OH-terminated amorphous SiO2 (4.1 OH nm⁻²), reaction [CHO2]* + HfCp(NMe2)3 → NMe2* + [CHO2]Hf(C5H5)(NMe2)2 (HfCp(NMe2)3 = (cyclopentadienyl)tris(dimethylamido)hafnium) at a full inhibitor layer of HCOOH (bound by HCOOH + OH* → CHO2* + H2O; 4.1 per nm²), simulation cell cross-section 1.45 nm² / r2SCAN+rVV10 (remark: one patch of a glass that a learned potential made; the slab has a lower form) / transition-state Hf–O distance (reacting atoms): 2.70 Å / transition-state N–Si distance (reacting atoms): 2.81 Å / transition-state Hf–N distance (reacting atoms): 2.21 Å / transition-state O–Si distance (reacting atoms): 1.68 Å
Ga-Zn-O in the amorphous phase (Ga:Zn at. ratio 5:1), Ga atom (bonded to 5 O at 1.87 to 2.11 Å), defect-free, melt-quenched sample 2 / LAK on r2SCAN geometries (remark: such values missed their lab check; a learned potential made the glass) / ⁷¹Ga quadrupole coupling constant (C_Q): 11.5 MHz
(0001) surface of ruthenium carrying 1.0 Br per nm² on the terrace, etch step *Ru + *Br → RuBr(g) (the Ru is an adatom, and takes Br from the terrace), 1.01 nm^2 surface supercell / transition-state theory on r2SCAN+rVV10 (remark: not checked against measurements; a structure isn't fully relaxed; the products lie above the transition state) / base-10 logarithm of the rate constant over the barrier, in s⁻¹, at 25 °C: 5.7 / base-10 logarithm of the rate constant over the barrier, in s⁻¹, at 250 °C: 8.8 / base-10 logarithm of the rate constant over the barrier, in s⁻¹, at 600 °C: 10.4
ion-pair process e⁻ + Ru(CO)2(NH3) → [Ru(CO)2]⁻ + [NH3]⁺ + e⁻ (gas phase) / CCSD(T)//ωB97X-D3(BJ) (remark: not checked against measurements) / 0 K thermochemical limit for the reaction: 10.30 eV